Compound; Symmetry; System; Theory; Volume [Å³ per atom]
Zr₄CdGa; I422; +2% uniaxial strain along [110]; r2SCAN+SOC; 21.5